Task: estimate the DFT (r2SCAN) result for a Zn atom (bonded to 4 O; 2.81 Å from the defect) at an O vacancy (charge +2; the missing O was bonded to 4 Zn; nearest metals Zn at 2.4 Å, Zn at 2.5 Å, Zn at 2.5 Å, Zn at 2.6 Å and Zn at 2.8 Å) in a-InZnO (In:Zn = 1:3) (remark: such values missed their lab check; a learned potential made the glass; the sign means little, as η is near 1).
Answer: C_Q(⁶⁷Zn) -21.0 MHz and asymmetry parameter of the nuclear quadrupole interaction 0.98

Task: estimate the r²SCAN ΔSCF on r²SCAN+rVV10 geometries result for a surface O atom (bonded to 2 Al, and to Si of the adsorbate; 0.1 Å above the adsorbate-free surface's top heavy atom; one of 2 alike) beside the adsorbed product of the step O-H* + O-SiMe2(NMe2)* → (O)2SiMe2* + HNMe2 (earlier: SiMe2(NMe2)2 binds at O-H and loses NMe2 as HNMe2) on hydroxylated α-Al2O3 (0001) facet with bridge-bonded OH at a surface concentration of 15.3/nm² (at a coverage of 0.73/nm²) (remark: its lab check passed, but had no case like this; the product may have lower forms).
Answer: O 1s binding energy (referenced to the vacuum level of the adsorbate-free surface, calibrated to one measured line) 534.72 eV, O 1s core-level shift with respect to the substrate line 0.48 eV, initial-state contribution to the substrate-referenced oxygen 1s binding-energy shift 0.15 eV and relaxation contribution to the O 1s chemical shift with respect to the substrate peak 0.33 eV

Task: estimate the r²SCAN-D4//ωB97X-D3(BJ) result for the gas-phase dissociation TaEtCl3 → TaEtCl2 + Cl (remark: not checked against measurements; a ground state's spin is unsure).
Answer: bond dissociation energy D_0 4.74 eV

Task: estimate the r²SCAN-D4/SMD//B3LYP-D4 result for the aqueous cleavage of the Si-O bond of Si(OH)2-O in the ring Si(OH)2O(SiH2O)2 (a cluster model of strained SiO2) by HF with H3O⁺ (associative mechanism, 3 additional explicit waters, preformed etchant complex at 1 mol/L) (remark: this method missed its lab check).
Answer: reactant-complex free energy at 25 °C, referenced to the free reactants 24.2 kJ mol⁻¹, Gibbs free energy of the first transition state (Si-F bond formation and H transfer) relative to the separated reactants at 25 °C 60.9 kJ mol⁻¹, G(first intermediate, adduct) − G(separated reactants) at 25 °C 44.4 kJ mol⁻¹, Gibbs free energy of the second transition state (H transfer) relative to the separated reactants at 25 °C 46.1 kJ mol⁻¹, relative Gibbs energy of the adduct INT2 (25 °C, separated reactants as zero) 42.7 kJ mol⁻¹ and Gibbs free energy change from the separated reactants to the product complex at 25 °C -3.8 kJ mol⁻¹

Task: estimate the optB88-vdW//rev-vdW-DF2 result for the (101) surface plane of VAl3 (space group I4/mmm, no. 139) (outer planes as cut: Al/Al/Al/V at depths of 0.0/0.9/1.7/2.6 Å, axes: 3.8 × 3.8 × 8.3 Å) (remark: not checked against measurements).
Answer: work function 4.74 eV

Q: What does r²SCAN with spin–orbit coupling give for ScAu2 (space group I4/mmm, no. 139) (geometry optimized at the r²SCAN level)?
A: The mean Fermi velocity v_F is 6.83 ×10⁵ m/s.

Q: What does rev-vdW-DF2 give for *CF3 → *CF2 + *F over Co(0001) (remark: this method missed its lab check)?
A: The activation energy from the adsorbed reactant is 0.20 eV.

Q: What does rev-vdW-DF2//r²SCAN+rVV10 give for the etch step H(g) → H (on its neighbour Ge), with none of the surface's bonds parted (the first reaction of H• near the Ge-Ge back bond of (*Ge)3GeCl) on Ge(111) with one Cl on each top Ge atom (A = 1.25 nm² per surface cell) (remark: r2SCAN+rVV10 missed its lab check on barriers; a lower path may exist; another bond may react more easily; semilocal DFT tends to lower or remove radicals' barriers; the saddle may be that of another motion)?
A: The intrinsic activation energy (relative to the adsorbed reactant) is 0.10 eV, the saddle-point energy relative to the separated reactants is 0.04 eV, the reverse barrier is 0.57 eV and the overall barrier height, max(E_j − E_i) for state j after state i is 0.10 eV.

Q: What does DFT (r2SCAN) give for an O atom (bonded to 2 In, 1 Ga and 1 Zn; to 1 In, 1 Ga and 1 Zn without the defect; 2.32 Å from the defect) at an O vacancy holding two H (charge 0; as two H on metals; the missing O was bonded to 1 In, 2 Ga and 1 Zn; nearest metals Zn at 1.9 Å, Ga at 2.0 Å, In at 2.2 Å, Ga at 3.0 Å and Ga at 3.2 Å) in amorphous In-Ga-Zn oxide (In:Ga:Zn = 1:2:1) (remark: not checked against measurements; a learned potential made the glass; includes a lasting rearrangement of the glass; with the core hole its sign may differ)?
A: The initial-state O 1s binding energy relative to the average for oxygen in the defect-free film is -0.27 eV and the O 1s BE shift (initial state only, same atom, defective minus pristine) is 0.29 eV.

Q: What does ωB97M-V/SMD//B3LYP-D4 with no outer waters give for the reaction of [Ni(H2O)6]²⁺ with CHN4⁻ in water to give [Ni(CHN4)(H2O)5]⁺ and H2O (ligand, in any protonation state: tetrazolate) (remark: this method missed its lab check; the method's mean absolute error on like measurements is 8.1 log units)?
A: The log10 K_assoc at T = 25 °C is 7.1 and the standard Gibbs free energy of reaction at 25 °C is -40.4 kJ mol⁻¹.

Q: What does PBEsol + Kubo-Greenwood give for Al lattice sites left vacant at random in Al6Re (space group Cmcm, no. 63) (Al-site fraction 7%, overall site fraction 6.1/100, no phonons, direction-averaged) (remark: not checked against measurements; the perfect host distorts too; many defects may have changed form on relaxing; not fully relaxed)?
A: The residual (zero-temperature) resistivity is 138 μΩ cm and the concentration-normalised residual resistivity of the defects is 23 μΩ cm per % of sites.

Task: estimate the RPBE//r²SCAN+rVV10 result for the etch step *WO + *F → WOF(g) (the W is an adatom, and takes F from the terrace) on W(110) with 3.5 F/nm² on the terrace (A = 1.13 nm² per surface cell) (remark: not checked against measurements; a higher saddle may lie on the way; the saddle may be that of another motion).
Answer: activation energy 0.27 eV and reverse barrier from the adsorbed products 1.18 eV

Task: estimate the B2GP-PLYP-D3(BJ)//ωB97X-D3(BJ) result for the gas-phase dissociative ionization e⁻ + SiMe2 → SiMe + CH3⁺ + 2 e⁻ (remark: not checked against measurements).
Answer: thermodynamic threshold (T = 0 K) 12.84 eV

Task: estimate the rev-vdW-DF2 result for surface-bound CH3 on the (110) facet of molybdenum (lateral cell area: 1.12 nm²).
Answer: adsorption energy per adsorbate averaged over the adlayer, 0.9 per square nanometre, negative if bound -2.68 eV, adsorption energy per adsorbate averaged over the adlayer, 3.6 per square nanometre, negative if bound -2.69 eV, adsorption energy per adsorbate averaged over the adlayer, 5.3 per square nanometre, negative if bound -2.60 eV, adsorption energy per adsorbate averaged over the adlayer, 7.1 per square nanometre, negative if bound -2.43 eV, adsorption energy per adsorbate averaged over the adlayer, 8.9 per square nanometre, negative if bound -2.25 eV and adsorption energy per adsorbate averaged over the adlayer, 9.8 per square nanometre, negative if bound -2.12 eV

Q: What does ωB97M-V//ωB97X-D3(BJ) give for the dissociation of an isolated TaOCl molecule into TaCl and O⁻ upon capture of a free electron (remark: not checked against measurements; a ground state's spin is unsure; spin-contaminated; lacks the spin-orbit correction)?
A: The thermodynamic threshold (T = 0 K) is 6.55 eV.

Q: What does ωB97M-V//r²SCAN+rVV10 give for bis(dimethylamino)dimethylsilane adsorbed on a-SiO2 with an OH site density of 4.1 sites/nm² (slab cell with a surface area of 1.45 nm²) (remark: not checked against measurements; one patch of a glass that a learned potential made; the slab has a lower form)?
A: The E_ads of the molecule (negative = bound) is -1.21 eV.